formula; system; theory; isotropic hyperfine parameter a for ¹⁷O [MHz]; axial component of the ¹⁷O hyperfine tensor, (A∥ − A_iso)/2 [MHz]; ¹⁷O quadrupolar coupling constant C_Q [MHz]; ∫(ρ↑ − ρ↓) dV over the atom's Voronoi cell [electrons]
m-hafnium oxide; Ag(Hf), charge -2, spin 1/2, about C1 symmetry, nucleus: O with 3 Hf at 2.08 to 2.20 Å and 1 Ag at 2.13 Å, 2.13 Å from the atom with the most spin; PBEsol on HSE06 geometries; -33.2; -13.4; -1.63; 0.082